1. AlGaPt5Ni (113) (space group P4/mmm, tetragonal): r²SCAN E_surf 1.81 J/m²
2. Fe2AlV3O12 (space group Cmcm), (010) surface: r²SCAN+U E_surf 0.65 J/m²
3. Al2OsFeTa2 (10-1) (space group C2/m, monoclinic): r²SCAN E_surf 2.58 J/m²
4. ordered Mg0.75Zn0.25Se (210) (space group P-43m, cubic): r²SCAN E_surf 0.75 J/m²
5. Ga2CuLiS4 (103) (space group I-42m, tetragonal): r²SCAN E_surf 0.58 J/m²
6. Cu2SiSe3 (010) (space group Imm2, orthorhombic): r²SCAN E_surf 0.28 J/m²
7. Sc3Zr3In2 (space group R-3m), (01-12) surface: r²SCAN E_surf 1.45 J/m²
8. alpha-MoB (110): r²SCAN E_surf 2.80 J/m²
9. Tc3As7 (321) (space group Im-3m, cubic): r²SCAN+rVV10 E_surf 1.17 J/m²
10. AlSF (113) (space group P4_2/mmc, tetragonal): PBEsol E_surf 0.84 J/m²
11. Pt6Pd2NaSi6 (201) (space group Cmm2, orthorhombic): r²SCAN E_surf 1.22 J/m²
12. AlBiSiO5 (100) (space group P2_1/c, monoclinic): r²SCAN E_surf 0.91 J/m²
13. ErCl2 (01-18) (space group R3m, rhombohedral): r²SCAN+D4 (remark: may be polar) E_surf 0.35 J/m²
14. NbHf5C6 (10-10) (space group P3_112, trigonal): r²SCAN E_surf 3.74 J/m²
15. RhNiPrAs2 (102) (space group P4/nmm, tetragonal): r²SCAN E_surf 1.14 J/m²
16. MoCd8Hg3Te8Se4 (130) (space group Cm, monoclinic): r²SCAN+rVV10 E_surf 0.33 J/m²
17. Bi2Rh2Ba (100) (space group P2_1/m, monoclinic): r²SCAN+rVV10 E_surf 0.86 J/m²
18. Sn2CdO5 (110) (space group Cmcm, orthorhombic): r²SCAN E_surf 0.80 J/m²
19. Al5Re3Sm4 (310) (space group C222_1, orthorhombic): PBEsol E_surf 1.56 J/m²
20. AlGaIn2N4 (11-20) (space group R3m, rhombohedral): r²SCAN+rVV10 E_surf 1.63 J/m²
21. Ni11Mo3C2 (010) (space group Cmmm, orthorhombic), treated as non-magnetic: r²SCAN E_surf 1.01 J/m²
22. Ga2Ho (103) (space group Imma, orthorhombic): r²SCAN E_surf 1.07 J/m²
23. Zr16KGe16Sb8Te8 (010) (space group Cmmm, orthorhombic): r²SCAN+rVV10 E_surf 0.17 J/m²
24. Rh2Ni4Ac3B6C3 (118) (space group I4/mmm, tetragonal), treated as non-magnetic: r²SCAN E_surf 1.37 J/m²
25. Co7Ge2 (0001) (space group P-3m1, trigonal): r²SCAN E_surf 1.81 J/m²
26. Ta2N (01-13) (space group P-3m1, trigonal): r²SCAN E_surf 2.73 J/m²
27. MnRh4Ga3 (space group Fd-3m), (311) surface: r²SCAN E_surf 2.11 J/m²
28. Mo2Fr2O7 (110) (space group P-1, triclinic): r²SCAN E_surf 0.16 J/m²
29. Hf2CO (space group Fd-3m), (111) surface: r²SCAN E_surf 1.91 J/m²
30. Bi3Li3Te2O12 (211) (space group Ia-3d, cubic): r²SCAN E_surf 0.99 J/m²
31. Cu5La6Sb8 (121) (space group I-4, tetragonal): PBEsol E_surf 1.04 J/m²
32. Zr2GeSeS4 (space group P3m1), (11-20) surface: r²SCAN E_surf 0.70 J/m²